First-principles data

tetragonal Sc12MgIn3 (P4/mmm, #123) by DFT (r2SCAN) => average atomic basin volume of scandium from Bader analysis 18.5 Å³, average atomic basin volume of magnesium from Bader analysis 26.4 Å³, average atomic basin volume of indium from Bader analysis 40.6 Å³
V10Ge3Si3 (Fmm2) by DFT (r2SCAN) => average atomic basin volume of vanadium from Bader analysis 10.9 Å³, average atomic basin volume of germanium from Bader analysis 17.2 Å³, average atomic basin volume of silicon from Bader analysis 17.7 Å³
orthorhombic Pd2CuSn (Pmma, #51) by DFT (r2SCAN) => average atomic basin volume of palladium from Bader analysis 16.6 Å³, average atomic basin volume of copper from Bader analysis 12.2 Å³, average atomic basin volume of tin from Bader analysis 16.1 Å³
FeCo3Al2 (P4/mmm) by DFT (r2SCAN) => average atomic basin volume of iron from Bader analysis 10.6 Å³, average atomic basin volume of cobalt from Bader analysis 15.8 Å³, average atomic basin volume of aluminum from Bader analysis 5.3 Å³
monoclinic Tl5At3Br2 (C2/m, #12) by r2SCAN+rVV10 => average atomic basin volume of thallium from Bader analysis 33.5 Å³, average atomic basin volume of astatine from Bader analysis 52.6 Å³, average atomic basin volume of bromine from Bader analysis 38.7 Å³
tetragonal Cr2N (I41/amd, #141) by DFT (r2SCAN) => average atomic basin volume of chromium from Bader analysis 12.1 Å³, average atomic basin volume of nitrogen from Bader analysis 9.9 Å³
Ca2IrCu (Amm2) by DFT (r2SCAN) => average atomic basin volume of calcium from Bader analysis 15.0 Å³, average atomic basin volume of iridium from Bader analysis 36.0 Å³, average atomic basin volume of copper from Bader analysis 25.2 Å³
orthorhombic La3Ni4 (Immm, #71) by DFT (r2SCAN) => average atomic basin volume of lanthanum from Bader analysis 23.6 Å³, average atomic basin volume of nickel from Bader analysis 19.4 Å³
orthorhombic Ca2NiC4 (Ibam, #72) by DFT (r2SCAN) => average atomic basin volume of calcium from Bader analysis 12.8 Å³, average atomic basin volume of nickel from Bader analysis 12.9 Å³, average atomic basin volume of carbon from Bader analysis 14.9 Å³
MnPO3F·2H2O (P-1) by r2SCAN+U+rVV10 => average atomic basin volume of manganese from Bader analysis 10.0 Å³, average atomic basin volume of hydrogen from Bader analysis 1.8 Å³, average atomic basin volume of phosphorus from Bader analysis 2.8 Å³, average atomic basin volume of oxygen from Bader analysis 15.4 Å³, average atomic basin volume of fluorine from Bader analysis 14.2 Å³
tetragonal Sc4GeTe3 (I4/mmm, #139) by DFT (r2SCAN) => average atomic basin volume of scandium from Bader analysis 12.4 Å³, average atomic basin volume of germanium from Bader analysis 34.1 Å³, average atomic basin volume of tellurium from Bader analysis 37.5 Å³
hexagonal NbVGaC (P63mc, #186) by DFT (r2SCAN) => average atomic basin volume of niobium from Bader analysis 13.5 Å³, average atomic basin volume of vanadium from Bader analysis 9.6 Å³, average atomic basin volume of gallium from Bader analysis 18.6 Å³, average atomic basin volume of carbon from Bader analysis 10.9 Å³
orthorhombic Cs2Au2VTe4 (C222, #21) by r2SCAN+rVV10 => average atomic basin volume of cesium from Bader analysis 37.6 Å³, average atomic basin volume of gold from Bader analysis 28.0 Å³, average atomic basin volume of vanadium from Bader analysis 12.7 Å³, average atomic basin volume of tellurium from Bader analysis 40.5 Å³
orthorhombic MgHg2Se3 (Imm2, #44) by r2SCAN+rVV10 => average atomic basin volume of magnesium from Bader analysis 6.9 Å³, average atomic basin volume of mercury from Bader analysis 27.0 Å³, average atomic basin volume of selenium from Bader analysis 35.6 Å³
Hf2Rh5Sn (Pbam) by DFT (r2SCAN) => average atomic basin volume of hafnium from Bader analysis 12.1 Å³, average atomic basin volume of rhodium from Bader analysis 17.3 Å³, average atomic basin volume of tin from Bader analysis 15.9 Å³
monoclinic La8CoIn2 (C2/m, #12) by DFT (r2SCAN) => average atomic basin volume of lanthanum from Bader analysis 29.6 Å³, average atomic basin volume of cobalt from Bader analysis 25.7 Å³, average atomic basin volume of indium from Bader analysis 40.3 Å³
monoclinic SrNiAu11 (C2/m, #12) by DFT (r2SCAN) => average atomic basin volume of strontium from Bader analysis 17.7 Å³, average atomic basin volume of nickel from Bader analysis 11.6 Å³, average atomic basin volume of gold from Bader analysis 19.5 Å³
Ba3AgZn2 (P4/mmm) by DFT (r2SCAN) => average atomic basin volume of barium from Bader analysis 31.0 Å³, average atomic basin volume of silver from Bader analysis 38.3 Å³, average atomic basin volume of zinc from Bader analysis 36.5 Å³
HfFeIr4Zn2 (P4/mmm) by DFT (r2SCAN) => average atomic basin volume of hafnium from Bader analysis 11.1 Å³, average atomic basin volume of iron from Bader analysis 9.4 Å³, average atomic basin volume of iridium from Bader analysis 18.7 Å³, average atomic basin volume of zinc from Bader analysis 10.1 Å³
orthorhombic Fr2LiNbSe4 (Fddd, #70) by r2SCAN+rVV10 => average atomic basin volume of francium from Bader analysis 44.8 Å³, average atomic basin volume of lithium from Bader analysis 3.7 Å³, average atomic basin volume of niobium from Bader analysis 15.6 Å³, average atomic basin volume of selenium from Bader analysis 44.1 Å³
NaCa2Si3O8(OH) (P-1) by DFT (r2SCAN) => average atomic basin volume of sodium from Bader analysis 8.2 Å³, average atomic basin volume of calcium from Bader analysis 11.9 Å³, average atomic basin volume of hydrogen from Bader analysis 1.2 Å³, average atomic basin volume of silicon from Bader analysis 2.8 Å³, average atomic basin volume of oxygen from Bader analysis 16.6 Å³
monoclinic RbBa2ReO6 (P21/c, #14) by DFT (r2SCAN) => average atomic basin volume of rubidium from Bader analysis 22.9 Å³, average atomic basin volume of barium from Bader analysis 24.7 Å³, average atomic basin volume of rhenium from Bader analysis 8.6 Å³, average atomic basin volume of oxygen from Bader analysis 15.1 Å³
tetragonal TiRuPdAl (P4mm, #99) by DFT (r2SCAN) => average atomic basin volume of titanium from Bader analysis 9.2 Å³, average atomic basin volume of ruthenium from Bader analysis 21.0 Å³, average atomic basin volume of palladium from Bader analysis 20.7 Å³, average atomic basin volume of aluminum from Bader analysis 6.7 Å³
rhombohedral Li2InNpO6 (R3, #146) by DFT (r2SCAN) => average atomic basin volume of lithium from Bader analysis 3.1 Å³, average atomic basin volume of indium from Bader analysis 11.6 Å³, average atomic basin volume of neptunium from Bader analysis 13.1 Å³, average atomic basin volume of oxygen from Bader analysis 14.2 Å³